Simulation summary

With r2SCAN+rVV10, we obtain for the reaction Si-N + NH3 → Si-NH2 + H-N of one molecule with one Si-N bond in amorphous SiCN:H with a hydrogen content of 39 at.% (simulation cell Si36N22C28H54) (at one 1.72 Å bond picked as typical, with the attacked Si bonded to 3 N and 1 C, and the leaving N to 1 H and 2 Si at angles of 118° and 128° to the bond, in the product) (remark: the glass is a bond-switching model; other bonds change too) a net Bader charge of the silicon atom under attack of 3.04 e, a Bader effective charge of the departing N atom of -1.55 e, a Bader charge of the molecule-derived N of -1.78 e and a Bader charge on the transferred H atom of 0.38 e. Calculations on the reaction Si-O + H2S → Si-SH + H-O of one molecule with one Si-O bond in carbon-doped oxide (SiCOH) with two CH3 for every three Si (amorphous Si27C18O45H54 model) (at one 1.64 Å bond picked for a low product, with the attacked Si bonded to 3 O and 1 C, and the leaving O to 2 Si at an angle of 134° to the bond, at the transition state) with r2SCAN+rVV10 (remark: the glass is a bond-switching model) yield a net Bader charge of the silicon atom under attack of 2.98 e, a Bader effective charge of the departing O atom of -1.54 e, a Bader charge of the molecule-derived S of -0.52 e and a Bader charge on the transferred H atom of 0.59 e.